Calculated properties

r²SCAN run on Y3Co2Pt [P4/mmm] finished: unscreened plasma energy of the conduction electrons = 4.62 eV, minimum unscreened plasma energy over polarizations = 4.19 eV, energy of the lowest plasmon mode = 12.15 eV, solar absorptance αs (opaque) = 48 %, luminous transmittance of a 10 nm thick film = 27 %, width of the energy range where the principal components of Re ε differ in sign = 0.00 eV
r²SCAN run on MgSn3 [Pm-3m] finished: unscreened plasma energy of the conduction electrons = 7.52 eV, energy of the lowest plasmon mode = 13.15 eV, plasmonic quality factor −ε1/ε2 at 633 nm = 2.6, solar absorptance αs (opaque) = 13 %, luminous transmittance of a 10 nm thick film = 16 %, average imaginary part of the interband relative permittivity (800–2500 nm) = 100
r²SCAN run on Sc5PtIn4 [P4/mmm] finished: unscreened plasma energy of the conduction electrons = 4.04 eV, minimum unscreened plasma energy over polarizations = 3.64 eV, energy of the lowest plasmon mode = 12.71 eV, solar absorptance αs (opaque) = 46 %, luminous transmittance of a 10 nm thick film = 28 %, width of the energy range where the principal components of Re ε differ in sign = 0.00 eV
r²SCAN run on Y2Cu3InGa4 [P-4m2] finished: unscreened plasma energy of the conduction electrons = 5.26 eV, minimum unscreened plasma energy over polarizations = 4.46 eV, energy of the lowest plasmon mode = 13.75 eV, solar absorptance αs (opaque) = 40 %, luminous transmittance of a 10 nm thick film = 27 %, width of the energy range where the principal components of Re ε differ in sign = 0.00 eV
r²SCAN run on Mg4Rh3Au [R-3m] finished: unscreened plasma energy of the conduction electrons = 5.70 eV, minimum unscreened plasma energy over polarizations = 5.60 eV, energy of the lowest plasmon mode = 15.08 eV, plasmonic quality factor −ε1/ε2 at 633 nm = 0.50, solar absorptance αs (opaque) = 36 %, luminous transmittance of a 10 nm thick film = 28 %
r²SCAN+rVV10 run on Y6PtAs2Te3 [C2/m] finished: unscreened plasma energy of the conduction electrons = 2.43 eV, minimum unscreened plasma energy over polarizations = 1.89 eV, energy of the lowest plasmon mode = 15.54 eV, solar absorptance αs (opaque) = 63 %, luminous transmittance of a 10 nm thick film = 57 %, width of the energy range where the principal components of Re ε differ in sign = 0.00 eV
r²SCAN run on Ca2Ag2Ga [C2/m] finished: unscreened plasma energy of the conduction electrons = 3.48 eV, minimum unscreened plasma energy over polarizations = 2.61 eV, energy of the lowest plasmon mode = 10.60 eV, plasmonic quality factor −ε1/ε2 at 633 nm = 0.69, solar absorptance αs (opaque) = 31 %, luminous transmittance of a 10 nm thick film = 35 %
r²SCAN run on Pd4Cu4Au3 [Immm] finished: unscreened plasma energy of the conduction electrons = 6.19 eV, minimum unscreened plasma energy over polarizations = 5.44 eV, plasmonic quality factor −ε1/ε2 at 633 nm = 0.60, solar absorptance αs (opaque) = 33 %, luminous transmittance of a 10 nm thick film = 31 %, width of the energy range where the principal components of Re ε differ in sign = 0.00 eV
r²SCAN run on Pt5Ag [P4/mmm] finished: unscreened plasma energy of the conduction electrons = 6.16 eV, minimum unscreened plasma energy over polarizations = 4.60 eV, plasmonic quality factor −ε1/ε2 at 633 nm = 0.96, solar absorptance αs (opaque) = 23 %, luminous transmittance of a 10 nm thick film = 20 %, width of the energy range where the principal components of Re ε differ in sign = 0.00 eV
r²SCAN run on BaAg2In5 [Immm] finished: unscreened plasma energy of the conduction electrons = 4.82 eV, minimum unscreened plasma energy over polarizations = 4.25 eV, energy of the lowest plasmon mode = 10.46 eV, plasmonic quality factor −ε1/ε2 at 633 nm = 0.77, solar absorptance αs (opaque) = 29 %, luminous transmittance of a 10 nm thick film = 20 %
r²SCAN run on ScOs3B4 [Cmcm] finished: unscreened plasma energy of the conduction electrons = 2.72 eV, minimum unscreened plasma energy over polarizations = 0.71 eV, solar absorptance αs (opaque) = 54 %, luminous transmittance of a 10 nm thick film = 21 %, width of the energy range where the principal components of Re ε differ in sign = 0.36 eV, average imaginary part of the interband relative permittivity (800–2500 nm) = 6.2
r²SCAN run on Ta3Ru4Ge [Pmmm] finished: unscreened plasma energy of the conduction electrons = 4.59 eV, minimum unscreened plasma energy over polarizations = 2.74 eV, energy of the lowest plasmon mode = 23.43 eV, solar absorptance αs (opaque) = 44 %, luminous transmittance of a 10 nm thick film = 14 %, width of the energy range where the principal components of Re ε differ in sign = 0.00 eV
r²SCAN run on RhPt6Zn [P4/mmm] finished: unscreened plasma energy of the conduction electrons = 5.86 eV, minimum unscreened plasma energy over polarizations = 5.78 eV, plasmonic quality factor −ε1/ε2 at 633 nm = 0.80, solar absorptance αs (opaque) = 26 %, luminous transmittance of a 10 nm thick film = 18 %, width of the energy range where the principal components of Re ε differ in sign = 0.00 eV
r²SCAN run on Ba3Au3Zn8 [Immm] finished: unscreened plasma energy of the conduction electrons = 3.72 eV, minimum unscreened plasma energy over polarizations = 2.55 eV, energy of the lowest plasmon mode = 9.34 eV, plasmonic quality factor −ε1/ε2 at 633 nm = 0.37, solar absorptance αs (opaque) = 40 %, luminous transmittance of a 10 nm thick film = 34 %
r²SCAN run on Mg2Ni3IrSi4 [P-4m2] finished: unscreened plasma energy of the conduction electrons = 4.77 eV, minimum unscreened plasma energy over polarizations = 3.30 eV, energy of the lowest plasmon mode = 19.05 eV, plasmonic quality factor −ε1/ε2 at 633 nm = 0.19, solar absorptance αs (opaque) = 38 %, luminous transmittance of a 10 nm thick film = 21 %
r²SCAN run on Ni6Cu5Sb [P2/m] finished: unscreened plasma energy of the conduction electrons = 4.44 eV, minimum unscreened plasma energy over polarizations = 3.84 eV, energy of the lowest plasmon mode = 13.00 eV, plasmonic quality factor −ε1/ε2 at 633 nm = 0.44, solar absorptance αs (opaque) = 35 %, luminous transmittance of a 10 nm thick film = 27 %
r²SCAN run on Sc4Pt2ZnGa [R-3m] finished: unscreened plasma energy of the conduction electrons = 4.39 eV, energy of the lowest plasmon mode = 13.46 eV, plasmonic quality factor −ε1/ε2 at 633 nm = 0.01, solar absorptance αs (opaque) = 45 %, luminous transmittance of a 10 nm thick film = 50 %, width of the energy range where the principal components of Re ε differ in sign = 0.00 eV
r²SCAN run on YZr2In [Cmcm] finished: unscreened plasma energy of the conduction electrons = 2.79 eV, minimum unscreened plasma energy over polarizations = 1.54 eV, energy of the lowest plasmon mode = 13.11 eV, plasmonic quality factor −ε1/ε2 at 633 nm = 0.20, solar absorptance αs (opaque) = 43 %, luminous transmittance of a 10 nm thick film = 31 %
r²SCAN run on BaPt5Ge3 [Cmcm] finished: unscreened plasma energy of the conduction electrons = 3.03 eV, minimum unscreened plasma energy over polarizations = 2.29 eV, energy of the lowest plasmon mode = 13.02 eV, solar absorptance αs (opaque) = 46 %, luminous transmittance of a 10 nm thick film = 27 %, width of the energy range where the principal components of Re ε differ in sign = 0.00 eV
r²SCAN run on Ag5Al [Cm] finished: unscreened plasma energy of the conduction electrons = 6.79 eV, minimum unscreened plasma energy over polarizations = 6.55 eV, plasmonic quality factor −ε1/ε2 at 633 nm = 2.0, solar absorptance αs (opaque) = 19 %, luminous transmittance of a 10 nm thick film = 34 %, width of the energy range where the principal components of Re ε differ in sign = 0.00 eV
r²SCAN run on Sr2NiPt3Sn4 [P-4m2] finished: unscreened plasma energy of the conduction electrons = 4.51 eV, minimum unscreened plasma energy over polarizations = 3.00 eV, energy of the lowest plasmon mode = 12.35 eV, plasmonic quality factor −ε1/ε2 at 633 nm = 0.60, solar absorptance αs (opaque) = 37 %, luminous transmittance of a 10 nm thick film = 35 %
r²SCAN run on MgTaN2 [I41/amd] finished: unscreened plasma energy of the conduction electrons = 5.56 eV, minimum unscreened plasma energy over polarizations = 2.89 eV, energy of the lowest plasmon mode = 2.40 eV, transparency bandwidth above the plasmon resonance = 0.15 eV, solar absorptance αs (opaque) = 43 %, luminous transmittance of a 10 nm thick film = 70 %
r²SCAN run on V2Ru [Cmcm] finished: unscreened plasma energy of the conduction electrons = 5.02 eV, minimum unscreened plasma energy over polarizations = 4.88 eV, energy of the lowest plasmon mode = 10.63 eV, solar absorptance αs (opaque) = 36 %, luminous transmittance of a 10 nm thick film = 10 %, width of the energy range where the principal components of Re ε differ in sign = 0.00 eV
r²SCAN run on ScRuB2 [Pnma] finished: unscreened plasma energy of the conduction electrons = 2.09 eV, minimum unscreened plasma energy over polarizations = 1.96 eV, energy of the lowest plasmon mode = 21.16 eV, solar absorptance αs (opaque) = 48 %, luminous transmittance of a 10 nm thick film = 23 %, width of the energy range where the principal components of Re ε differ in sign = 0.00 eV
r²SCAN run on UNi2Ge2 [I4/mmm] finished: unscreened plasma energy of the conduction electrons = 3.40 eV, minimum unscreened plasma energy over polarizations = 2.65 eV, energy of the lowest plasmon mode = 16.73 eV, plasmonic quality factor −ε1/ε2 at 633 nm = 0.03, solar absorptance αs (opaque) = 47 %, luminous transmittance of a 10 nm thick film = 36 %
r²SCAN run on Pd12AgBi3 [P4/mmm] finished: unscreened plasma energy of the conduction electrons = 2.26 eV, minimum unscreened plasma energy over polarizations = 1.95 eV, plasmonic quality factor −ε1/ε2 at 633 nm = 0.19, solar absorptance αs (opaque) = 35 %, luminous transmittance of a 10 nm thick film = 15 %, width of the energy range where the principal components of Re ε differ in sign = 0.00 eV
r²SCAN run on PdCuIn4 [I422] finished: unscreened plasma energy of the conduction electrons = 7.57 eV, minimum unscreened plasma energy over polarizations = 7.29 eV, energy of the lowest plasmon mode = 12.09 eV, plasmonic quality factor −ε1/ε2 at 633 nm = 0.67, solar absorptance αs (opaque) = 22 %, luminous transmittance of a 10 nm thick film = 19 %
r²SCAN+rVV10 run on Ba2RuCuN [P4/mmm] finished: unscreened plasma energy of the conduction electrons = 4.10 eV, minimum unscreened plasma energy over polarizations = 2.48 eV, energy of the lowest plasmon mode = 7.64 eV, interband absorption onset energy = 0.61 eV, plasmonic quality factor −ε1/ε2 at 633 nm = 0.25, solar absorptance αs (opaque) = 47 %
r²SCAN run on Sc6GaP2Se3 [C2/m] finished: unscreened plasma energy of the conduction electrons = 3.04 eV, minimum unscreened plasma energy over polarizations = 2.64 eV, energy of the lowest plasmon mode = 17.81 eV, solar absorptance αs (opaque) = 58 %, luminous transmittance of a 10 nm thick film = 47 %, width of the energy range where the principal components of Re ε differ in sign = 0.00 eV
r²SCAN+rVV10 run on Mn2AsTe2 [R-3m] finished: unscreened plasma energy of the conduction electrons = 4.16 eV, minimum unscreened plasma energy over polarizations = 3.33 eV, energy of the lowest plasmon mode = 6.34 eV, plasmonic quality factor −ε1/ε2 at 633 nm = 0.39, solar absorptance αs (opaque) = 42 %, luminous transmittance of a 10 nm thick film = 36 %
r²SCAN+U run on Ba2NiOsO6 [P-3m1] finished: unscreened plasma energy of the conduction electrons = 0.76 eV, minimum unscreened plasma energy over polarizations = 0.12 eV, energy of the lowest plasmon mode = 0.70 eV, transparency bandwidth above the plasmon resonance = 1.52 eV, solar absorptance αs (opaque) = 79 %, luminous transmittance of a 10 nm thick film = 77 %
r²SCAN run on Sr2PtGa3 [Fmmm] finished: unscreened plasma energy of the conduction electrons = 3.96 eV, minimum unscreened plasma energy over polarizations = 1.87 eV, energy of the lowest plasmon mode = 3.02 eV, transparency bandwidth above the plasmon resonance = 0.00 eV, plasmonic quality factor −ε1/ε2 at 633 nm = 1.3, solar absorptance αs (opaque) = 38 %